harmonic transition-state theory on rev-vdW-DF2 gives the reaction SiHCl3* → SiHCl2* + Cl* on Si-terminated PtSi(011) (axes b < a < c) precovered with 3.8 PF3 per nm² (supercell area of 1.58 nm²) (remark: this method missed its lab check on clean surfaces' barriers; the layer has a lower arrangement that the search missed; the barrier may be too high, as the path starts above the reactants' lowest state; the layer rearranges into a higher form than its reference, and a lower one may exist; the saddle is mainly another motion than the bond's breaking; may be too fast, as any rise to the separated fragments isn't counted) a log10 of the forward rate constant in s⁻¹ at 200 °C of 3.5, a log10 of the forward rate constant in s⁻¹ at 300 °C of 5.0, a log10 of the forward rate constant in s⁻¹ at 400 °C of 6.1 and a log10 of the reactive sticking coefficient at 300 °C, neglecting site blocking by the layer of -7.5. harmonic transition-state theory on RPBE//rev-vdW-DF2 gives CoH(PF3)(a) → Co(PF3)(a) + H(a) on CoSi2(110)-Co/Si a log10 of the forward rate constant in s⁻¹ at 200 °C of 12.6, a log10 of the forward rate constant in s⁻¹ at 300 °C of 12.7, a log10 of the forward rate constant in s⁻¹ at 400 °C of 12.7 and a log10 of the reverse rate coefficient in s⁻¹ per surface site at 300 °C, for unit coverages of the reacting species of 6.9.